Calculated properties

A nitrogen–tin defect pair (NAs–SnGa) in GaAs (charge 0, spin 1/2, about C3v symmetry, nucleus: Ga with 4 As at 2.46 Å, 10.39 Å from the atom with the most spin, mean of 3 alike) was studied in HSE06 hybrid DFT (remark: the isotropic part lacks core polarization), where its isotropic ⁶⁹Ga hyperfine coupling a equals 37.1 MHz and its axial ⁶⁹Ga hyperfine coupling b (A∥ = a + 2b) equals 1.23 MHz.

A C atom (bonded to 3 H and C; one of 2 alike) of intact adsorbed acetone on bare monoclinic-phase ZrO2 (-111) substrate (surface concentration Γ = 0.75 nm⁻²) was studied in PBEsol ΔSCF on r2SCAN+rVV10 geometries (remark: not checked against measurements; a bond of the surface opens), where its core-level C 1s binding-energy shift (relative to C bonded to 3 H and C in gaseous acetone) equals -1.66 eV.

The etch step CH2F2(g) → CH2F (on 1 O) + F (on 1 Ge) (CH2F2 breaking its C-F bond) on bare (110) surface of rutile GeO2 (computational cell spanning 1.07 nm² in the surface plane) was studied in r2SCAN+rVV10 (remark: sensitive to the slab's thickness; charges from the smooth valence density), where its total Bader charge of the atoms that came from the gas (at the transition state) equals 0.01 e and its total Bader charge of the atoms that came from the gas (with the products adsorbed) equals -0.10 e.

Within HSE06 hybrid DFT, interstitial O near the interface of HfO2 on GaN(0001) (3.5 Å into the amorphous HfO2 from interface 1, the Ga face, (0001), of GaN against HfO2, bonded to 3 Hf + 1 O at charge 0, bonded to 4 Hf at charge -2, Fermi level at the VBM of GaN, against O2 molecules) (remark: one site in one model; includes a wider rearrangement of the stack; not converged with the cell's size; not checked against measurements) is found to have a formation energy (charge 0) of 1.00 eV and a formation energy (charge -2) of 2.36 eV.

A Zn atom (with a share of the trapped electrons; neighbours O at 2.05, 2.13 and 2.17 Å; nearest metal Zn at 2.60 Å; 1.56 Å from the defect) at an O vacancy (charge 0; the missing O was bonded to 4 Zn; nearest metals Zn at 1.5 Å, Zn at 1.6 Å, Zn at 1.7 Å, Zn at 2.9 Å and Zn at 3.2 Å) in amorphous In-Ga-Zn-O (In:Ga:Zn = 5:1:6) was studied in HSE06 on r2SCAN geometries (remark: such values missed their lab check; a learned potential made the glass), where its quadrupole coupling C_Q of ⁶⁷Zn equals 20.6 MHz and its field-gradient asymmetry η equals 0.31.

Within r2SCAN+rVV10, the band of the Si-O stretch of OH bonded to Si (the higher in wavenumber of 2 such; 2 modes per cell) at the reacting site after the step O-H* + SiMe3(NC4H8) → O-SiMe2(NC4H8)* + CH4 on amorphous SiO2 surface model (OH coverage = 4.1 nm⁻²) (cell covering 1.5 square nanometres) (remark: not checked against measurements; one small patch, and a learned potential made the glass; the product may have lower forms) is found to have an infrared intensity (per cell, field normal to the surface) of 130 km/mol.

the gas-phase abstraction Mo((CH3)3CN)2Cl2 + H → Mo(CH3C(CH2)(CH3)N)((CH3)3CN)Cl2 + H2 was studied in PW6B95-D3(BJ)//ωB97X-D3(BJ) (remark: the same calculation in ωB97M-V missed its lab check on transition metals' reaction enthalpies; a species has a lower, rearranged form), where its reaction enthalpy at 298 K equals -5.7 kJ/mol.

Within PBEsol (partly with r2SCAN force constants) + T-matrix and Boltzmann transport, substitutional platinum on the gallium site (PtGa) in GaN (1 × 10^20 defects per cm^3, each with charge -1 and 2 unpaired electrons, no scattering by free carriers, mean over crystal directions) (remark: the same calculation in r2SCAN missed its lab check on dopants that give free carriers; the defect's scattering is probably a little low; leaves out scattering by the defect's spin or reorientation) is found to have a lattice thermal conductivity at 200 K of 72.6 W/(m K), a lattice thermal conductivity at 400 K of 51.5 W/(m K) and a lattice thermal conductivity at 600 K of 40.8 W/(m K).

Within LAK on r2SCAN geometries, an O atom (bonded to 3 In and 1 Ga; 3.40 Å from the defect) at an O vacancy with one H 3.4 Å away (charge -1; as H on metal; the missing O was bonded to 2 In, 1 Ga and 1 Zn; the metals nearest to the vacant site are In at 1.9 Å, In at 1.9 Å, In at 2.5 Å, Zn at 2.5 Å and Ga at 3.3 Å) in amorphous In-Ga-Zn oxide (In:Ga:Zn = 3:1:1) (remark: such values missed their lab check; a learned potential made the glass; metals trap two of the electrons, and in HSE06 such forms are almost never as stable as charge +1) is found to have a quadrupole coupling C_Q of ¹⁷O of 2.78 MHz.

A surface Pd atom (bonded to 9 Pd, and to O of the adsorbate; 0.1 Å above the adsorbate-free surface's top heavy atom; one of 3 alike) beside intact adsorbed RuO4 on clean (111) surface of palladium (surface concentration Γ = 0.95 nm⁻²) was studied in RPBE ΔSCF on r2SCAN+rVV10 geometries (remark: its lab check passed, but had no case like this), where its core-level Pd 3d5/2 binding energy (from the Fermi level, calibrated to one measured line) equals 335.35 eV and its core-level Pd 3d5/2 binding-energy shift (relative to the substrate's own line) equals 0.26 eV.

Within HSE06 hybrid DFT, Sc on Hf's site in HfO2 in Pca21 (charge 0, spin 1/2, about C1 symmetry, nucleus: O with 3 Hf at 2.03 to 2.21 Å, 2.59 Å from the atom with the most spin) (remark: a lower, rearranged state exists; the electron may be partly the host's own) is found to have a principal ¹⁷O hyperfine value (smallest in size) of 0.42 MHz, a principal ¹⁷O hyperfine value (middle in size) of 0.65 MHz, a principal ¹⁷O hyperfine value (largest in size) of -40.1 MHz and a core-polarization part of the isotropic ¹⁷O hyperfine coupling of 11.4 MHz.

polar orthorhombic (Pca21) HfO2 with Ti on 6.25% of the cation sites ((001) film at +1% biaxial strain, one quasi-random Hf30Ti2O64 cell, uniform polarization reversal with the polar and spacer layers swapping roles) was studied in r2SCAN+rVV10, where its volume per cation site (at the transition state) equals 33.67 Å³ and its calculated band gap (at the transition state) equals 3.25 eV.

Within HSE06-D3(BJ) on r2SCAN+rVV10 geometries, a bilayer of HfSSe (S-Hf-Se from the bottom) sliding from AbC AbC to AbC BcA stacking (sites lettered from the bottom, anions in capitals) (remark: not checked against measurements) is found to have a change in the electrostatic potential step (vacuum above minus below) of -40.6 mV and a switchable 2D polarization (half the magnitude of the change in the vertical dipole per area) of 0.180 pC/m.

An O atom (bonded to 1 H at 1.00 Å and 2 Ge at 1.85 to 1.93 Å; bonded to the added H; 1.7 Å into the amorphous GeO2 from the interface) at interstitial H (charge +1; 1.7 Å into the amorphous GeO2 from the interface) in a stack of GeO2 on Ge(001) was studied in PBEsol ΔSCF on HSE06 geometries (remark: atoms' shifts narrowly missed their lab check; one small model of the interface), where its core-level O 1s binding-energy shift (relative to the mean line inside the amorphous GeO2 without the defect) equals 1.78 eV, its initial-state part of the O 1s shift (relative to the mean line inside the amorphous GeO2 without the defect) equals 1.99 eV and its final-state (screening) part of the O 1s shift (relative to the mean line inside the amorphous GeO2 without the defect) equals -0.21 eV.

the gas-phase protolysis SiH2ClOH + H2O → SiH2(OH)2 + HCl was studied in PBE0-D3(BJ)//ωB97X-D3(BJ) (remark: the same calculation in ωB97M-V missed its lab check on activation energies), where its activation enthalpy at 298 K (from separated reactants, singlet path) equals 60.5 kJ/mol.

Within rev-vdW-DF2//r2SCAN+rVV10, the reaction HCl(g) → HCl(surface, split or whole) on initially clean monoclinic WO3(001) with 5.5 HCl per nm² adsorbed (simulation cell with a 1.08 nm² cross-section parallel to the surface) (remark: not checked against measurements) is found to have a mean reaction energy (from zero up to this coverage) of -0.72 eV and a mean reaction energy (from 3.7 per nm² up to this coverage) of -0.66 eV.